Simulation summary

compound	space group	system	expt.	theory	remark	result
Mo2N (molybdenum nitride)	I4_1/amd, no. 141	interstitial W diffusion	-	RPBE on r²SCAN geometries	not checked against measurements; the host's order may not be its lowest; the perfect host can distort, which makes this less sure; the ideal crystal is unstable in this method; a lower, rearranged form of the interstitial may be missing; a lower path may be missing	migration barrier E_m (∥ [010]) 0.71 eV; upper bound on the 3D migration barrier 0.78 eV; solution energy at the highest saddle point, relative to bulk W 7.21 eV; E_m for the direct interstitial mechanism, solute never residing on a host site 0.50 eV
the gas-phase dissociative electron attachment e⁻ + MoOF → MoF + O⁻	-	-	-	PBE0-D3(BJ)//ωB97X-D3(BJ)	not checked against measurements	thermochemical reaction threshold ΔE(0 K) 4.86 eV
Ru	P6_3/mmc, no. 194	free-standing 1.71 nm thick (0001) film, slab of 8 atomic layers, ordered H adlayer (7.9 atoms/nm²) on the top surface	-	PBEsol on rescaled r²SCAN geometries	this method missed its lab check on elements' work functions	average work function of the top and bottom surfaces 5.14 eV
monoclinic HfO2	P2_1/c, no. 14	N–N defect pair (N_i–N_i), charge +1, spin 1/2, about C1 symmetry, nucleus: Hf with 7 O at 2.05 to 2.36 Å and 1 N at 2.31 Å, 3.35 Å from the atom with the most spin	-	hybrid DFT (HSE06)	this charge is never the stable one; the isotropic part lacks core polarization	¹⁷⁷Hf HFC principal value A_ii (lowest in magnitude) 10.6 MHz; intermediate-magnitude principal value of the ¹⁷⁷Hf hyperfine tensor 10.7 MHz; ¹⁷⁷Hf principal hyperfine coupling constant (largest in magnitude) 14.4 MHz
amorphous phase of InGaZnO4 (270 K/ps quench)	-	O atom (bonded to 3 In and 1 Ga; 2.68 Å from the defect) at an O vacancy holding one H (charge -1; as H on metal; the missing O was bonded to 2 In, 1 Ga and 1 Zn; nearest metals In at 1.9 Å, Ga at 1.9 Å, Zn at 2.0 Å, In at 2.7 Å and Ga at 3.6 Å)	-	LAK on r²SCAN geometries	such values missed their lab check; a learned potential made the glass; it may ionize in a larger cell; metals trap two of the electrons, and in HSE06 such forms are almost never as stable as charge +1	¹⁷O quadrupolar coupling constant C_Q 2.92 MHz
3C-SiC	F-43m, no. 216	B atom occupying a C lattice site, 3C polytype, charge 0, spin 1/2, about C1 symmetry, nucleus: Si with 3 C at 1.88 to 1.91 Å and 1 B at 1.93 Å, 1.93 Å from the atom with the most spin	-	PBEsol on HSE06 geometries	-	atomic spin population (Voronoi partitioning) 0.016 electrons
aniline adsorbed on hydroxylated monoclinic ZrO2(-111), with 4.5 bridging OH per nm²	-	coverage 0.75 per nm², intact	-	RPA@PBEsol//r²SCAN+rVV10	not checked against measurements; a bond of the surface opens	E_ads (negative for stable adsorption) -1.34 eV
AlClF2 adsorbed on Al-terminated RuAl(100)	-	-	-	rev-vdW-DF2	-	d(Al_ads–Ru_surf), shortest 2.51 Å; shortest bond from adsorbate Al to surface Al 2.66 Å; d(F_ads–Al_surf), shortest 1.90 Å; r(Al–Cl) within the adsorbate 2.14 Å; d_max(Al-F) within the adsorbate 1.82 Å
AlN(10-10) fully covered with Al–NH2 and N–H groups (one adsorbate per top-layer Al or N)	-	band of the C-H stretch of CH2 bonded to C and N (the 3rd highest in wavenumber of 3 such; 4 modes per cell) at the reacting site after the step N-H* + Hf(NEtMe)4 → N-Hf(NEtMe)3* + HNEtMe, 0.9 nm² per periodic cell	-	r²SCAN+rVV10	noisy force constants; the product may have lower forms	interatomic force constant along the bond axis, from the Cartesian Hessian 25.8 eV/Å²
hydroxylated α-Al2O3(0001), with 15.3 bridging OH per nm²	-	reaction O-H* + O-Mg(C5H5)* → (O)2Mg* + CpH (later ligand exchange; following O-H* + MgCp2 → O-Mg(C5H5)* + CpH; the grafted Mg is bonded to one O and two OH of the surface), 1.37 nm² cell	-	transition-state theory on r²SCAN+rVV10	this method missed its lab check on barriers; the products lie above the transition state	log10 of k in 1/s for the activated step at a temperature of 100 °C 2.0; log10 of k in 1/s for the activated step at a temperature of 200 °C 4.2; log10 of k in 1/s for the activated step at a temperature of 300 °C 5.7; log10 of k in 1/s for the activated step at a temperature of 400 °C 6.7
GaN (gallium nitride)	-	Sc–vacancy defect pair (Sc_Ga–V_N), net spin moment: 0 μB for charge +1, 1 μB for charge 0	-	HISS	such values missed their lab check	classical (Franck-Condon) emission energy for radiative electron capture at charge +1 0.24 eV; E_abs for electron photoemission to the conduction band from q = 0 (vertical) 1.66 eV; vertical photoluminescence energy for hole capture at charge 0 2.40 eV; vertical photoionization energy for hole emission from charge state +1 3.81 eV
Mo(110) at a terrace loading of 3.6 F/nm²	-	etch step *MoO2 + *F → MoO2F(g) (the Mo is an adatom, and takes F from the terrace), 1.12 nm² slab cell	-	r²SCAN+rVV10	not checked against measurements	E_rxn to the adsorbed product state 0.83 eV; ΔE_r to the lowest-energy adsorbed product found 0.16 eV
beta-Ga2O3	-	native Ga interstitial, net spin moment: 0 μB for charge +3, 1 μB for charge +2	-	DFT (r2SCAN)	one charge is never the lowest (negative U); the host also self-traps holes; such barriers missed their lab check, and real ones can be far lower	classical h⁺ capture barrier (CCD curve crossing, q_initial = +2) 0.31 eV
Ge	-	Se substitutional	Ge (Fd-3m): defect level above the valence band 0.22 eV (single crystal, for Se, double donor, singly ionised Se+ level, Fermi level spectroscopy), defect level below the conduction band 268 meV (for Se, double donor, neutral state D0 (0/+), substitutional)	hybrid DFT (HSE06)	an unsure finite-size correction; a charge may not be stable; spin-orbit coupling matters here, and is left out; this method missed its lab check	(+2/+1) defect level above the top of the valence band 0.28 eV; (+2/+1) defect level below the bottom of the conduction band 0.48 eV
rock-salt LuS	-	-	-	r²SCAN with spin–orbit coupling	not checked against measurements	ballistic conductance per unit area across the (001) plane 0.724 ×10¹⁵ S/m²; ballistic conductance per unit area across the (110) plane 0.801 ×10¹⁵ S/m²; ballistic conductance per unit area across the (111) plane 0.832 ×10¹⁵ S/m²; mean ballistic G/A, averaged over all planes 0.790 ×10¹⁵ S/m²
clean Si(111)-2×2 with adatoms	-	band of the antisymmetric B-H stretch of BH2 bonded to Si (one mode per cell) at the reacting site after the step BH3(g) → BH2* + H* (at an adatom and the nearest rest atom (bare Si and bare Si)), 1.5 nm² per periodic cell	-	rev-vdW-DF2	the product may have lower forms	harmonic frequency 2582 cm⁻¹